Within r2SCAN, NaAsCO [R-3] is found to have an electron effective mass of 0.58 m_e.

HfTiN2O [I4mm] was studied in PBEsol (remark: doubtful), where its electron effective mass equals 0.30 m_e.